Simulation summary

B7N3P3As (space group #44), +1.6% [001] uniaxial strain by DFT-r2SCAN → cell volume per atom 9 A^3/atom